Simulation summary

Task: estimate the r2SCAN meta-GGA result for MgTi2O5 (space group Cc, No. 9).
Answer: crystallographic density Dx 3.95 g/cm³, signed distance to the hull of all other phases (positive above) 24 meV per atom and E_coh 6.40 eV/atom
Experiment gives MgTi2O5 (Cmcm) a density of 3.58 g/cm³.

Task: estimate the r2SCAN+rVV10 result for Cs4Li2WNiAs4 (space group I222).
Answer: crystallographic density Dx 5.51 g/cm³, signed distance to the hull of all other phases (positive above) 54 meV per atom and E_coh 3.20 eV/atom